First-principles data

Calculations on the (10-10) SrPt2CuSi2 surface (P-3m1, #164) (slab thickness = 3.6 Å) with HSEsol yield a calculated band gap of 0.00 eV.